At the r2SCAN level, SbScO<sub>3</sub> (R3m, #160) shows a relative permittivity ε<sub>r</sub> (electronic contribution, averaged over directions) of 4.362, an orientationally averaged refractive index in the long-wavelength limit of 2.088 and a Δn (n<sub>e</sub> − n<sub>o</sub>) of -0.118.
At the PBEsol level, RbBeP (P6<sub>3</sub>/mmc, #194) shows an E<sub>f</sub> of -0.37 eV per atom.
At the r²SCAN+rVV10 level, Ru<sub>3</sub>Ni<sub>2</sub>Al<sub>5</sub> (P2/m, #10) shows a density of states within about 0.2 eV of the Fermi energy of 0.211 states/eV per atom.
At the HSE12s level, BaMgB2O5 (C2) shows a computed lowest direct band-gap energy E<sub>dir</sub> of 6.797 eV, a Voigt–Reuss–Hill shear modulus of 28.43 GPa, a Hill-averaged Young's modulus of 73.38 GPa, a ν<sub>VRH</sub> of 0.291, a v<sub>L</sub> (polycrystal) of 5.101 km/s and a polycrystalline transverse sound velocity of 2.771 km/s.
According to PBEsol, GaAl<sub>2</sub>As<sub>3</sub> (I-4m2, #119) (+2.4% biaxial strain in the (110) plane) has a lowest zone-center optical phonon frequency (negative if imaginary) of 77.19 cm-1, an orientation-averaged phonon thermal conductivity at 300 K of 34.28 W/m·K, an in-plane (⊥ c) lattice thermal conductivity at 300 K of 37.26 W/m·K and an average κ<sub>L</sub> at 300 K (isotopically pure) of 34.62 W/m·K.
According to PBEsol, Ag<sub>3</sub>TaS<sub>3</sub>Se (R3m, #160) has an average electron effective mass of 0.46 mₑ.
At the PBEsol level, Ga<sub>5</sub>PAsSb<sub>3</sub> (R3m, #160) shows a lowest zone-center optical phonon frequency (negative if imaginary) of 34.69 cm-1.
At the PBEsol level, W2CuPt (Pmmm) shows a ν<sub>VRH</sub> of 0.358, a v<sub>L</sub> (polycrystal) of 4.730 km/s, a polycrystalline transverse sound velocity of 2.224 km/s and a Θ<sub>D</sub> (elastic) of 306.5 K.